{"formula": "HfZrCN", "sg": "C2/m", "case": "1 + 1 superlattice", "xc": "DFT-PBE", "ΔHf [eV/atom]": -1.38}
{"formula": "Nb₃CN₂", "sg": "P6̄m2", "xc": "DFT-PBEsol", "ΔHf [eV/atom]": -1.03}
{"formula": "rock salt MgSe", "xc": "DFT-PBEsol", "ΔHf [eV/atom]": -1.32, "measured": "formation enthalpy -272 kJ/mol (NaCl type (B1), 298 K)"}
{"formula": "MnFePtNi", "sg": "P4mm", "xc": "SevenNet-l3i5 (machine-learned potential)", "ΔHf [eV/atom]": -0.10}
{"formula": "TaNbGa6", "sg": "Cmme", "case": "2 + 2 superlattice", "xc": "PET-OMat-S (machine-learned potential)", "ΔHf [eV/atom]": -0.23}
{"formula": "Cd₂AsCl", "sg": "P3m1", "xc": "DFT-PBE", "ΔHf [eV/atom]": -0.43}
{"formula": "Fe₄MnPtPd₂", "sg": "Pmmm", "case": "2/2 superlattice", "xc": "DFT-PBEsol", "ΔHf [eV/atom]": 0.04}
{"formula": "MgScAu₆", "sg": "P6̄m2", "case": "1/1 superlattice", "xc": "DFT-PBE", "ΔHf [eV/atom]": -0.49}
{"formula": "CuCoNiGe₂", "sg": "Pm", "case": "2/2 superlattice", "xc": "DFT-PBE", "ΔHf [eV/atom]": -0.19}
{"formula": "TaInSeS", "sg": "Pmc2₁", "case": "2/2 superlattice", "xc": "MACE-MPA-0 (machine-learned potential)", "ΔHf [eV/atom]": -0.77}
{"formula": "A-type Sc₂O₃", "xc": "MACE-MPA-0 (machine-learned potential)", "ΔHf [eV/atom]": -3.58, "measured": "Sc2O3 (C-type (bcc), Ia-3): formation enthalpy -1909 kJ/mol, or -3.957 eV/atom (298.15 K)"}
{"formula": "CuGaO₂", "sg": "P3m1", "xc": "DFT-PBE", "remark": "doubtful: it includes the strain energy of another functional's geometry", "ΔHf [eV/atom]": -0.97}
{"formula": "Ti2AlSb", "sg": "Pmmm", "xc": "DFT (LDA)", "ΔHf [eV/atom]": -0.34}
{"formula": "MoSTe", "sg": "R3m", "xc": "r²SCAN+rVV10", "ΔHf [eV/atom]": -0.63}
{"formula": "Hf2Zr2CN3", "sg": "Cm", "case": "4 + 4 superlattice", "xc": "DFT (r2SCAN)", "ΔHf [eV/atom]": -1.82}
{"formula": "Mg₂ZnCdHg₂Te₆", "sg": "Pmm2", "case": "1/1 superlattice", "xc": "DFT-PBEsol", "ΔHf [eV/atom]": -0.43}
{"formula": "MnCoAs₂P₂", "sg": "P2/m", "case": "1/1 superlattice", "xc": "SevenNet-0 (machine-learned potential)", "ΔHf [eV/atom]": -0.41}
{"formula": "Cs₂AgBi", "sg": "Cmcm", "xc": "DFT-PBE", "ΔHf [eV/atom]": -0.34}
{"formula": "HgMgSeTe", "sg": "Pmm2", "xc": "PBE+D3(BJ)", "remark": "doubtful: it includes the strain energy of another functional's geometry", "ΔHf [eV/atom]": -0.51}
{"formula": "TiNbCN", "sg": "P3m1", "xc": "DFT (LDA)", "ΔHf [eV/atom]": -1.25}
{"formula": "InGaPSb", "sg": "P3m1", "xc": "PET-MAD-S 1.6 (machine-learned potential)", "ΔHf [eV/atom]": -0.17}
{"formula": "Cd₂MgZnO₄", "sg": "P4̄m2", "case": "2/2 superlattice", "xc": "MACE-MPA-0 (machine-learned potential)", "ΔHf [eV/atom]": -1.63}
{"formula": "Al₄SbAsBi₂", "sg": "P4̄m2", "case": "1/1 superlattice", "xc": "DFT-PBEsol", "ΔHf [eV/atom]": -0.04}
{"formula": "ZrTi₂VSi₂Ge₂", "sg": "Pmm2", "case": "1/1 superlattice", "xc": "DFT-PBE", "ΔHf [eV/atom]": -0.42}
{"formula": "In₄P₂SbAs", "sg": "P4̄m2", "case": "2/2 superlattice", "xc": "PBEsol+D3", "ΔHf [eV/atom]": -0.13}
{"formula": "InBAl2Sb2As2", "sg": "Pmm2", "xc": "MACE-MPA-0 (machine-learned potential)", "ΔHf [eV/atom]": 0.01}
{"formula": "MnNi₃Al₂Zn₂", "sg": "P4/mmm", "case": "4/4 superlattice", "xc": "DFT-PBEsol", "ΔHf [eV/atom]": -0.37}
{"formula": "In₄Ga₂Sb₃As₃", "sg": "P4̄m2", "case": "1/1 superlattice", "xc": "DFT (r2SCAN)", "ΔHf [eV/atom]": -0.28}
{"formula": "Mo₂SSeTe₂", "sg": "P3m1", "xc": "r²SCAN+rVV10", "remark": "doubtful: it includes the strain energy of another functional's geometry", "ΔHf [eV/atom]": -0.55}
{"formula": "Nb₂AsP", "sg": "Cm", "xc": "WC", "remark": "doubtful: it includes the strain energy of another functional's geometry", "ΔHf [eV/atom]": -0.90}
{"formula": "Ca₃La₃Pb₂", "sg": "R3̄m", "case": "2/2 superlattice", "xc": "PET-MAD-S 1.6 (machine-learned potential)", "ΔHf [eV/atom]": -0.45}
{"formula": "Zn₄SeSTe₂", "sg": "P3m1", "case": "2/2 superlattice", "xc": "PET-OMat-S (machine-learned potential)", "ΔHf [eV/atom]": -0.56}